DFT results

Formula	Theory	Bond strength as the dissociation enthalpy at T = 298 K [kJ mol⁻¹]
gas-phase reaction WOF4(NMe3) → WOF4 + NMe3	CCSD(T)//PBE0-D3(BJ)	122.0